We ran RPA@r2SCAN on WMoCoAl [No. 216] and found that its ΔHf is -0.02 eV atom⁻¹.